DFT results

C<sub>8</sub>H<sub>18</sub>N<sub>4</sub>O<sub>4</sub> (space group P2<sub>1</sub>/c, #14) by hybrid DFT (HSE06) → calculated band-gap energy 4.58 eV
O<sub>6</sub>Sc<sub>2</sub>W (space group P4<sub>2</sub>/mnm, #136) by r²SCAN shifted to the HSE06 gap → real part of the refractive index at 589 nm with the electric field perpendicular to c 2.24, n<sub>c</sub>(589 nm) 2.33
CoTa2F12 (space group P-1) by r²SCAN+U+rVV10 → heat of formation -3.27 eV per atom
C2H18MgN2O12S2 (space group P-1) by r²SCAN+rVV10 → splitting of the top two valence bands 0.02 eV
CrGaMnN (space group P-3m1, #164) by DFT (r2SCAN) → electric field gradient (EFG) V<sub>zz</sub> at chromium nuclei 0.62 ×10²¹ V/m², chromium electric field gradient (EFG) asymmetry parameter 0.75, abs(C<sub>Q</sub>) for Cr 2.26 MHz, highest Cr NQR frequency 1.23 MHz, electric field gradient (EFG) V<sub>zz</sub> at manganese nuclei 0.89 ×10²¹ V/m², manganese electric field gradient (EFG) asymmetry parameter 0.58
Na4CuAgAs2 (space group C2/m) by r²SCAN shifted to the HSE06 gap → n(589 nm, E ⊥ ab) 2.84, b-axis refractive index at 589 nm 3.01, refractive index along the a axis at 589 nm 4.04
CuNa<sub>2</sub>Se<sub>2</sub> (space group Cmc2<sub>1</sub>, #36) by DFT (r2SCAN) → PDOS(E<sub>F</sub>) of copper 3d orbitals per eV per atom of Cu 1.02, PDOS(E<sub>F</sub>) of selenium 4p orbitals per eV per atom of Se 1.20
Ca<sub>3</sub>Mn<sub>7</sub>O<sub>24</sub>Sr<sub>5</sub>Ti (space group Cm, #8) by r²SCAN+U → electron density-of-states effective mass 1.4 m_e, N<sub>C</sub> (300 K) 4e+19 cm^-3, CB1–CB2 separation within the CBM spin channel 0.00 eV, separation between E<sub>c</sub>↑ and E<sub>c</sub>↓ 0.00 eV, hole effective mass m<sub>p</sub>* 1.7 m_e, valence-band density-of-states effective mass 2.5 m_e
Al<sub>6</sub>ScY<sub>5</sub> (space group Immm, #71) by DFT (r2SCAN) → per-atom electron population of the occupied Y(4d) states 2.3, mean energy of the filled yttrium 4d states measured from the Fermi level -2.17 eV, per-atom electron population of the occupied Sc(3d) states 1.9, mean energy of the filled scandium 3d states measured from the Fermi level -1.78 eV, per-atom electron population of the occupied Al(3p) states 2.2, mean energy of the filled aluminum 3p states measured from the Fermi level -2.37 eV
Ga<sub>2</sub>LaPd<sub>4</sub>Y<sub>2</sub> (space group C2/m, #12) by DFT (r2SCAN) → PDOS(E<sub>F</sub>) of lanthanum 5d orbitals per eV per atom of La 0.87, PDOS(E<sub>F</sub>) of lanthanum 4f orbitals per eV per atom of La 0.090, PDOS(E<sub>F</sub>) of yttrium 4d orbitals per eV per atom of Y 0.81, PDOS(E<sub>F</sub>) of palladium 4d orbitals per eV per atom of Pd 0.24, PDOS(E<sub>F</sub>) of gallium 4s orbitals per eV per atom of Ga 0.037, PDOS(E<sub>F</sub>) of gallium 4p orbitals per eV per atom of Ga 0.70
Al<sub>2</sub>CrIr<sub>2</sub>NiV<sub>2</sub> (space group P-4m2, #115) by DFT (r2SCAN) → L* (CIELAB colour) 77, CIE 1976 a* coordinate 0.00, b* value -2, C* 2
Eu<sub>2</sub>O<sub>7</sub>SrTi<sub>2</sub> (space group I4/mmm, #139) by DFT (r2SCAN) → atomic volume 12.7 Å3/atom